- a free-standing (010) film of 6 cation layers cut from monoclinic (P21/c) ZrO2, with 2 × (O added as a peroxide) on each face per 27 Å² cell: r2SCAN+rVV10 (remark: not checked against measurements; the k-mesh can miss a band edge) mean IE of the two faces 7.68 eV, electron affinity averaged over both surfaces 4.19 eV, computed VBM–CBM gap (counting any surface states) 3.49 eV
- antipolar o-HfO2 (011) film (Pbca, freestanding, 7 cation layers thick), Miller indices referred to a 10.0 × 5.2 × 5.0 Å cell, clean surface: one-shot HSE06 on r2SCAN+rVV10 orbitals and geometries (remark: this method missed its lab check; the k-mesh can miss a band edge) bulk-referenced ionization potential (average of the two surfaces) 7.79 eV
- vacuum-separated Hf0.5Zr0.5O2 (-101) slab containing 8 cation layers and constructed from the monoclinic structure (space group P21/c), strained -3% along both in-plane axes, Hf and Zr on alternating atomic planes, nothing adsorbed: r2SCAN+rVV10 (remark: not checked against measurements; the k-mesh can miss a band edge) mean IE of the two faces 6.65 eV, electron affinity averaged over both surfaces 2.47 eV, computed VBM–CBM gap (counting any surface states) 4.18 eV